Calculated properties

polar dissociation of an isolated Fe(CO)3(PH3) molecule to Fe(CO)3⁻ and PH3⁺ by electron impact / r2SCAN-D4//ωB97X-D3(BJ) (remark: not checked against measurements; a ground state's spin is unsure) / thermodynamic energy threshold E_thr at 0 K 9.08 eV
gas-phase dissociative electron attachment e⁻ + MoO2Cl(OiPr) → MoOCl(OiPr)⁻ + O / B2GP-PLYP-D3(BJ)//ωB97X-D3(BJ) (remark: not checked against measurements) / thermodynamic energy threshold E_thr at 0 K 5.20 eV
CH⁺ + CH2 + 2e⁻ fragmentation channel of gas-phase C2H3 under electron impact, parent molecule: vinyl radical / PBE0-D3(BJ)//ωB97X-D3(BJ) (remark: not checked against measurements) / thermodynamic energy threshold E_thr at 0 K 18.16 eV
gas-phase dissociative electron attachment e⁻ + AlMe2(OSiH3) → AlMe(OSiH3) + CH3⁻ / PBE0-D3(BJ)//ωB97X-D3(BJ) (remark: not checked against measurements) / thermodynamic energy threshold E_thr at 0 K 3.45 eV
gas-phase dissociative ionization e⁻ + NHiPr → iPr⁺ + NH + 2 e⁻, parent molecule: isopropylaminyl radical / ωB97M-V//ωB97X-D3(BJ) (remark: not checked against measurements) / thermodynamic energy threshold E_thr at 0 K 10.56 eV
the gas-phase dissociative electron attachment e⁻ + CrOF4 → CrOF3 + F⁻ / B2GP-PLYP-D3(BJ)//ωB97X-D3(BJ) (remark: not checked against measurements; the double hybrid and the other functionals disagree; spin-contaminated) / thermodynamic energy threshold E_thr at 0 K 0.69 eV
gas-phase dissociative electron attachment e⁻ + AsMe2Ph → AsMe2 + Ph⁻ / PBE0-D3(BJ)//ωB97X-D3(BJ) (remark: not checked against measurements) / thermodynamic energy threshold E_thr at 0 K 2.22 eV
electron-induced heterolysis SnH(NH2)3 → SnH(NH2)2⁺ + NH2⁻ in the gas phase / B2GP-PLYP-D3(BJ)//ωB97X-D3(BJ) (remark: not checked against measurements) / thermodynamic energy threshold E_thr at 0 K 9.08 eV
gas-phase dissociative electron attachment e⁻ + SiH(OMe)3 → SiH(OMe)2⁻ + OCH3 / ωB97M-V//ωB97X-D3(BJ) (remark: not checked against measurements) / thermodynamic energy threshold E_thr at 0 K 3.84 eV
gas-phase ion-pair formation e⁻ + GaCl2(StBu) → GaCl2⁻ + StBu⁺ (rearranged) + e⁻ / ωB97M-V//ωB97X-D3(BJ) (remark: not checked against measurements) / thermodynamic energy threshold E_thr at 0 K 6.52 eV
gas-phase electron–WOCl2 collision process yielding the WCl2⁺ fragment ion, a neutral O atom and 2 free electrons / B2GP-PLYP-D3(BJ)//ωB97X-D3(BJ) (remark: not checked against measurements; a ground state's spin is unsure) / thermodynamic energy threshold E_thr at 0 K 15.81 eV
dissociative electron attachment to gas-phase CF3CHFCHF2 yielding F⁻ and CF3CHFCHF, parent molecule: 1,1,1,2,3,3-hexafluoropropane / PBE0-D3(BJ)//ωB97X-D3(BJ) (remark: not checked against measurements) / thermodynamic energy threshold E_thr at 0 K 1.60 eV
SH⁺ + Te(SH) + 2e⁻ fragmentation channel of gas-phase Te(SH)2 under electron impact / PBE0-D3(BJ)//ωB97X-D3(BJ) (remark: not checked against measurements) / thermodynamic energy threshold E_thr at 0 K 12.57 eV
gas-phase ion-pair formation e⁻ + Hf(NH2)(NMe2)3 → Hf(NH2)(NMe2)2⁺ + NMe2⁻ + e⁻ / ωB97M-V//ωB97X-D3(BJ) (remark: not checked against measurements) / thermodynamic energy threshold E_thr at 0 K 9.05 eV
gas-phase dissociative electron attachment e⁻ + GaMe2(OiPr) → GaMe(OiPr) + CH3⁻ / B2GP-PLYP-D3(BJ)//ωB97X-D3(BJ) (remark: not checked against measurements) / thermodynamic energy threshold E_thr at 0 K 3.19 eV
the gas-phase dissociative ionization e⁻ + InMe(CF3) → In(CF3) + CH3⁺ + 2 e⁻ / B2GP-PLYP-D3(BJ)//ωB97X-D3(BJ) (remark: not checked against measurements) / thermodynamic energy threshold E_thr at 0 K 10.62 eV
H-loss channel forming CBr3⁻ in DEA to gaseous CHBr3 / PBE0-D3(BJ)//ωB97X-D3(BJ) (remark: not checked against measurements) / thermodynamic energy threshold E_thr at 0 K 1.62 eV
Br⁻ formation from gaseous NClBr2 by electron-induced ion-pair dissociation, leaving NClBr⁺ / CCSD(T)//ωB97X-D3(BJ) (remark: not checked against measurements) / thermodynamic energy threshold E_thr at 0 K 7.60 eV
gas-phase EI fragmentation pathway HNiPr2 + e⁻ → [CH3CHNHCH(CH3)2]⁺ + CH3 + 2e⁻, parent molecule: diisopropylamine / r2SCAN-D4//ωB97X-D3(BJ) / thermodynamic energy threshold E_thr at 0 K 8.26 eV
the gas-phase dissociative ionization e⁻ + BCl2(OPh) → BCl(OPh)⁺ + Cl + 2 e⁻ / r2SCAN-D4//ωB97X-D3(BJ) (remark: not checked against measurements) / thermodynamic energy threshold E_thr at 0 K 11.67 eV
electron-induced heterolysis SnCl2(NH2)2 → SnCl2(NH2)⁺ + NH2⁻ in the gas phase / B2GP-PLYP-D3(BJ)//ωB97X-D3(BJ) (remark: not checked against measurements) / thermodynamic energy threshold E_thr at 0 K 10.36 eV
gas-phase dissociative electron attachment e⁻ + SnCl(OEt) → Sn(OEt)⁻ + Cl / CCSD(T)//ωB97X-D3(BJ) (remark: not checked against measurements) / thermodynamic energy threshold E_thr at 0 K 3.19 eV
gas-phase dissociative ionization e⁻ + TeMe(CF3) → TeMe + CF3⁺ + 2 e⁻ / PBE0-D3(BJ)//ωB97X-D3(BJ) (remark: not checked against measurements) / thermodynamic energy threshold E_thr at 0 K 11.23 eV
gas-phase dissociative electron attachment e⁻ + Ge(CH2SiMe3)Cl3 → GeCl3⁻ + CH2SiMe3 / r2SCAN-D4//ωB97X-D3(BJ) (remark: not checked against measurements) / thermodynamic energy threshold E_thr at 0 K -0.60 eV
AsH3⁺ + InCl3 + 2e⁻ fragmentation channel of gas-phase InCl3(AsH3) under electron impact / PBE0-D3(BJ)//ωB97X-D3(BJ) (remark: not checked against measurements) / thermodynamic energy threshold E_thr at 0 K 10.31 eV
gas-phase EI fragmentation pathway WO2(OH)2 + e⁻ → [WO2(OH)]⁺ + OH + 2e⁻ / PBE0-D3(BJ)//ωB97X-D3(BJ) (remark: not checked against measurements) / thermodynamic energy threshold E_thr at 0 K 14.16 eV
the gas-phase dissociative ionization e⁻ + GeI → Ge + I⁺ + 2 e⁻ / B2GP-PLYP-D3(BJ)//ωB97X-D3(BJ) (remark: not checked against measurements; an atom's spin-orbit lowering may be too small) / thermodynamic energy threshold E_thr at 0 K 13.18 eV
gas-phase EI fragmentation pathway GeCl(OH)3 + e⁻ → [GeCl(OH)2]⁺ + OH + 2e⁻ / B2GP-PLYP-D3(BJ)//ωB97X-D3(BJ) (remark: not checked against measurements) / thermodynamic energy threshold E_thr at 0 K 12.29 eV
gas-phase dissociative ionization e⁻ + GaEtCl2 → GaEtCl + Cl⁺ + 2 e⁻ / CCSD(T)//ωB97X-D3(BJ) (remark: not checked against measurements) / thermodynamic energy threshold E_thr at 0 K 17.29 eV
the gas-phase ion-pair formation e⁻ + Ru(PMe3) → Ru⁻ + PMe3⁺ + e⁻ / B2GP-PLYP-D3(BJ)//ωB97X-D3(BJ) (remark: not checked against measurements; spin-contaminated; an atom's spin-orbit lowering may be too small) / thermodynamic energy threshold E_thr at 0 K 8.43 eV
dissociative electron attachment to gas-phase SiH3(NiPr2) yielding H⁻ and SiH2(NiPr2) / CCSD(T)//ωB97X-D3(BJ) (remark: not checked against measurements) / thermodynamic energy threshold E_thr at 0 K 3.06 eV
gas-phase dissociative ionization e⁻ + SnCl2(OEt) → SnCl2⁺ + OEt + 2 e⁻ / ωB97M-V//ωB97X-D3(BJ) (remark: not checked against measurements; a structure keeps a stray imaginary mode) / thermodynamic energy threshold E_thr at 0 K 11.21 eV